DFT results

crystal; symmetry; case; theory; remark; result
CaLaNi4In2; No. 25; neutral calcium vacancy defect (Vac(Ca)), 32-atom cell; r2SCAN; -; "average outward movement of the atoms coordinating the defect site -0.093 angstrom; maximum host-atom displacement Δr_max 0.357 angstrom"
MgPd2Ag; P4/mmm; neutral Mg vacancy, 32-atom cell; r2SCAN; -; "average outward movement of the atoms coordinating the defect site -0.019 angstrom; maximum host-atom displacement Δr_max 0.056 angstrom"
Sc4C2SbTe; No. 187; neutral antisite tellurium on the scandium sublattice (Te(Sc)) (site 1 of 2), 32-atom cell; r2SCAN; -; "average outward movement of the atoms coordinating the defect site 0.082 angstrom; maximum host-atom displacement Δr_max 0.098 angstrom"
ordered CdSn0.5Si0.5As2; No. 121; neutral antisite silicon on the arsenic sublattice (Si(As)), 32-atom cell; r2SCAN; -; "average outward movement of the atoms coordinating the defect site -0.063 angstrom; maximum host-atom displacement Δr_max 0.092 angstrom"
Y2Au2Si3; No. 11; neutral silicon vacancy defect (Vac(Si)) (6-fold site), 28-atom cell; r2SCAN; -; "average outward movement of the atoms coordinating the defect site -0.056 angstrom; maximum host-atom displacement Δr_max 0.150 angstrom"
LuPtSn; No. 157; neutral antisite platinum on the tin sublattice (Pt(Sn)), 27-atom cell; r2SCAN; doubtful: the result may have an error that comes from the set-up or the analysis; average outward movement of the atoms coordinating the defect site 0.113 angstrom
PtGeTe; Pca21; neutral Pt-on-Ge antisite, 24-atom cell; r2SCAN; -; "average outward movement of the atoms coordinating the defect site 0.039 angstrom; maximum host-atom displacement Δr_max 0.199 angstrom"
MnCoGa2; No. 123; neutral gallium vacancy defect (Vac(Ga)), 32-atom cell; PBEsol; -; "average outward movement of the atoms coordinating the defect site -0.025 angstrom; maximum host-atom displacement Δr_max 0.083 angstrom"
HfFe6Zn6; No. 12; neutral zinc vacancy defect (Vac(Zn)) (site 3 of 3), 26-atom cell; r2SCAN; -; "average outward movement of the atoms coordinating the defect site -0.018 angstrom; maximum host-atom displacement Δr_max 0.084 angstrom"
In4Ga2As3Sb3; Pm; neutral Ga-on-Sb antisite (next to 4 In), 24-atom cell; PBEsol; -; "average outward movement of the atoms coordinating the defect site -0.135 angstrom; maximum host-atom displacement Δr_max 0.182 angstrom"
TaNbC; No. 156; neutral carbon vacancy defect (Vac(C)), 27-atom cell; r2SCAN; -; "average outward movement of the atoms coordinating the defect site 0.046 angstrom; maximum host-atom displacement Δr_max 0.049 angstrom"
ordered Ta0.5Nb0.5Co2; No. 187; neutral niobium vacancy defect (Vac(Nb)), 36-atom cell; r2SCAN; -; "average outward movement of the atoms coordinating the defect site -0.049 angstrom; maximum host-atom displacement Δr_max 0.212 angstrom"
zinc-blende InSb; -; neutral antimony vacancy defect (Vac(Sb)), 32-atom cell; r2SCAN; -; "average outward movement of the atoms coordinating the defect site -0.349 angstrom; maximum host-atom displacement Δr_max 0.349 angstrom"
Ba2AgZn3Sn4; No. 115; neutral tin vacancy defect (Vac(Sn)) (site 2 of 3), 30-atom cell; r2SCAN; -; "average outward movement of the atoms coordinating the defect site 0.074 angstrom; maximum host-atom displacement Δr_max 0.141 angstrom"
In3As2Sb; P63mc; neutral As vacancy (site 1 of 2), 36-atom cell; r2SCAN; -; "average outward movement of the atoms coordinating the defect site -0.393 angstrom; maximum host-atom displacement Δr_max 1.109 angstrom"
TiNb3C3; R3m; neutral C vacancy (site 2 of 3), 28-atom cell; r2SCAN; -; "average outward movement of the atoms coordinating the defect site 0.052 angstrom; maximum host-atom displacement Δr_max 0.075 angstrom"
Co2Al3; No. 139; neutral aluminum vacancy defect (Vac(Al)) (next to 9 Al and 5 Co), 25-atom cell; r2SCAN; -; "average outward movement of the atoms coordinating the defect site -0.027 angstrom; maximum host-atom displacement Δr_max 0.142 angstrom"
RbMnAs; No. 129; neutral antisite arsenic on the manganese sublattice (As(Mn)), 24-atom cell; PBEsol; -; "average outward movement of the atoms coordinating the defect site 0.192 angstrom; maximum host-atom displacement Δr_max 0.203 angstrom"
2H-CuGaO2; P63/mmc; neutral Cu vacancy, 32-atom cell; r2SCAN; -; "average outward movement of the atoms coordinating the defect site 0.047 angstrom; maximum host-atom displacement Δr_max 0.047 angstrom"
AlSeO4F; No. 2; neutral fluorine vacancy defect (Vac(F)), 28-atom cell; HSE06; -; average outward movement of the atoms coordinating the defect site 0.197 angstrom
CdZn5S3Se3; No. 146; neutral selenium vacancy defect (Vac(Se)), 24-atom cell; HSE06; -; "average outward movement of the atoms coordinating the defect site -0.247 angstrom; maximum host-atom displacement Δr_max 0.950 angstrom"
SbVO4; No. 109; neutral oxygen vacancy defect (Va(O)) (next to 1 Sb and 2 V), 24-atom cell; r2SCAN; -; "average outward movement of the atoms coordinating the defect site -0.008 angstrom; maximum host-atom displacement Δr_max 0.313 angstrom"
Y8Ru; No. 189; neutral yttrium vacancy defect (Vac(Y)) (11-fold site), 27-atom cell; r2SCAN; -; "average outward movement of the atoms coordinating the defect site -0.061 angstrom; maximum host-atom displacement Δr_max 0.232 angstrom"
TiVCrMn; No. 216; neutral titanium vacancy defect (Va(Ti)), 32-atom cell; r2SCAN; -; "average outward movement of the atoms coordinating the defect site -0.115 angstrom; maximum host-atom displacement Δr_max 0.173 angstrom"